First-principles data

Calculations on Zr4Ga2Se3S5 in Cm with r²SCAN (remark: doubtful: it includes the strain energy of another functional's geometry) yield an enthalpy of formation of -1.38 eV atom⁻¹.
Calculations on Mg3Se2Te in Cc, #9 with PET-OMat-S (machine-learned potential) yield an enthalpy of formation of -1.12 eV atom⁻¹.
Calculations on SbSc2Te in R3m, #160 with r²SCAN yield an enthalpy of formation of -1.19 eV atom⁻¹.
Calculations on Nb5OSe in Cmmm, #65 with HSE06+D3(BJ) (remark: doubtful: it relaxed to a cell whose proportions differ from the given one's by over 8%) yield an enthalpy of formation of -0.70 eV atom⁻¹.
With HSE, we obtain for MgHfIr2 in Fm-3m (remark: doubtful: it includes the strain energy of another functional's geometry) an enthalpy of formation of -1.04 eV atom⁻¹.
With DFT-LDA, we obtain for Mo2Se3Te in P2/m, #10 (remark: doubtful: it includes the strain energy of another functional's geometry) an enthalpy of formation of -0.62 eV atom⁻¹.
Calculations on Pd3Rh3ScY5 in Imm2, #44 with GGA-PBEsol yield an enthalpy of formation of -0.84 eV atom⁻¹.
Calculations on YAP (yttrium orthoaluminate) with GGA-PBEsol yield an enthalpy of formation of -3.47 eV atom⁻¹. Experimentally, YAlO3 (Pnma) has a formation enthalpy of -1813.4 kJ/mol (perovskite, 298 K).